{"formula": "BeMg3O4", "sg": "Cm, monoclinic", "xc": "PBE", "mean interatomic distance between beryllium and its 4 nearest neighbouring atoms [Å]": 1.779, "mean interatomic distance between magnesium and its 4 nearest neighbouring atoms [Å]": 1.973}